DFT results

SiH3(NMe2) adsorbed on bare bixbyite In2O3(111), coverage 0.56 × 10¹⁴ cm⁻², molecular state by r2SCAN+rVV10 (remark: partly dissociated, with a bond stretched by over 18%; at best metastable, as a reacted form is lower in r2SCAN+rVV10) => shortest bond from adsorbate N to surface In 2.30 Å, shortest bond from adsorbate H to surface In 1.88 Å, shortest bond from adsorbate Si to surface O 1.72 Å, largest Si-H bond length change, adsorbed minus free molecule 0.292 Å, largest Si-N bond length change, adsorbed minus free molecule 0.160 Å, largest C-N bond length change, adsorbed minus free molecule 0.018 Å